Simulation summary

r2SCAN+U run on LiMnCrO4 (space group P2/m, #10) finished: E_form = -2.2 eV/atom
PBE run on Li7Al (space group Pm-3, #200) finished: E_form = 0.0 eV/atom
r2SCANh run on LiLaOSe (space group P4/nmm, #129) finished: E_form = -2.7 eV/atom
r2SCAN run on KMn2H5 (space group I222, #23) finished: E_form = 0.0 eV/atom
r2SCAN+rVV10 run on KMnO2 (space group C2/m, #12) finished: E_form = -2.0 eV/atom
r2SCAN+rVV10 run on BaBe2As2 (space group I4/mmm, #139) finished: E_form = -0.8 eV/atom
r2SCAN run on U5Ir3C (space group P63/mcm, #193) finished: E_form = -0.4 eV/atom
r2SCAN run on Ti4C3S (space group P3m1, #156), spin polarization neglected finished: E_form = -1.2 eV/atom
r2SCAN+rVV10 run on PdPtAg2Cd4 (space group P4/mmm, #123) finished: E_form = -0.3 eV/atom
r2SCAN run on MgO4H2 (space group P-1) finished: E_form = -1.0 eV/atom
PBE run on RhPS (space group Pca21, #29) finished: E_form = -0.8 eV/atom
r2SCAN run on TaW4C4N (space group Amm2) finished: E_form = -0.4 eV/atom
r2SCAN run on CsLaCdTe3 (space group Cmcm, #63) finished: E_form = -1.4 eV/atom
r2SCAN run on GaAlN2 (space group P3m1, #156) finished: E_form = -1.1 eV/atom
r2SCAN run on Sc3HfP (space group Pbcm) finished: E_form = -0.6 eV/atom
r2SCAN+rVV10 run on Na2ZnPo2 (space group Ibam, #72) finished: E_form = -0.7 eV/atom
r2SCAN run on TlGaF4 (space group P4/mbm, #127) finished: E_form = -2.6 eV/atom
PBE run on GdAlSi (space group I41md) finished: E_form = -0.6 eV/atom
r2SCAN run on LaHfSbO6 (space group P312, #149) finished: E_form = -3.0 eV/atom
r2SCAN+U run on BaFeTeO6 (space group C2221, #20) finished: E_form = -1.8 eV/atom
r2SCAN+U run on NaSrFeF6 (space group P212121, #19) finished: E_form = -3.3 eV/atom
r2SCAN run on Lu2Ru2O7 (space group Fd-3m, #227) finished: E_form = -2.4 eV/atom
r2SCAN run on Na2PtH6 (space group I4/mmm, #139) finished: E_form = -0.4 eV/atom
PBE run on La6Y3Ni (space group Cmcm, #63) finished: E_form = -0.1 eV/atom
r2SCAN run on MnGa2N3 (space group Imm2) finished: E_form = -0.5 eV/atom
r2SCAN run on CsAu2Sb (space group Fd-3m) finished: E_form = -0.2 eV/atom
PBE run on IrBe3 (space group Pm-3n, #223) finished: E_form = -0.3 eV/atom
r2SCAN run on NaRuWO6 (space group F-43m) finished: E_form = -1.8 eV/atom
r2SCAN run on Lu4N2S3 (space group Pnnm, #58) finished: E_form = -2.1 eV/atom
r2SCAN+rVV10 run on Cs2NaInCl6 (space group Fm-3m) finished: E_form = -2.0 eV/atom
r2SCAN+rVV10 run on RbNaCdSe2 (space group Cccm) finished: E_form = -1.1 eV/atom
r2SCAN run on Sr2CoO2Cl2 (space group I4/mmm, #139) finished: E_form = -2.4 eV/atom